Ti2AlC MAX phase (P6_3/mmc), Cr-for-Ti substitution, 1 in 16
functional: r2SCAN
D(E) averaged from about 0.4 eV below to about 0.4 eV above EF: 0.397 states/eV per atom

silicon disulfide (P2_1/c), In-for-Si substitution, 12.5% In
functional: r²SCAN0
calculated maximum gap around the Fermi energy: 3.155 eV
calculated E_gap (HOMO-LUMO): 1.117 eV
total spin magnetic moment of the cell: 1 μB
highest spin moment of any atom: 0.384 μB

Al3B2As5 (Imm2)
functional: HISS
calculated smallest valence-to-conduction band gap at the same k-point: 1.820 eV

Sr8Pd5Au (I-4)
functional: HISS
D(E) averaged from about 0.4 eV below to about 0.4 eV above EF: 0.413 states/eV per atom

Ba2Pd4AuSn3 (P-4m2), neutral Au vacancy, 40-atom cell, from the pure elements
functional: r2SCAN
formation energy E_f: 1.05 eV

CsHgInCl6 (P312)
functional: HISS
calculated bandgap: 4.78 eV

MnAu6Ag2 (C2/m), (001) surface, 16.4 Å film
functional: HSE06
net spin moment: 0.53 Bohr magnetons per atom

SrIn2SnO6, thin (11-20)-oriented layer, about 11 Å thick (on the ordered crystal's own axes), with S for the outermost O
functional: HSEsol
calculated smallest valence-to-conduction band gap at the same k-point: 2.660 eV

Ba2LaNbO6 (C2/m), Sc substituting for Ba, 1 in 6
functional: r2SCAN
cell parameter a: 10.29 angstrom
unit cell dimension b: 6.077 angstrom
lattice parameter c: 6.032 angstrom
doped-site bond distance d_avg, averaged over the 5 nearest neighbours: 2.131 angstrom
relative change in volume per atom: -2.499 %

LaC8(10-11) surface (P6/mmm), 9.5 Å film
functional: HISS+SOC
remark: doubtful: it includes the strain energy of another functional's geometry
surface energy per unit area: 1.67 J/m2

CsK4CuO2Se (P4/mmm), Zn-for-Cu substitution, 1 in 4
functional: DD-r²SCANH
calculated maximum gap around the Fermi energy: 2.205 eV
highest spin moment of any atom: 0.126 μB

HfAsP (P4/nmm), (100) surface, 10.7 Å film
functional: PBEsol
calculated bandgap: 0.00 eV

Sc4CN (C2/m)
functional: r²SCAN+D3(BJ)
average volume per atom: 16.5 Å³/atom

MgBi2Te4, Pb substituting for Bi in a sheet, 1 in 8
functional: PBEsol
remark: doubtful
work function Φ: 5.29 eV

W2Mo3S9Se (Cm), 2D sheet, 2 layers
functional: HSE06+D3(BJ)
calculated bandgap: 1.67 eV

HfV2O6(110) surface (C2/m), 9.7 Å film
functional: HSE06
electron affinity (EA): 3.73 eV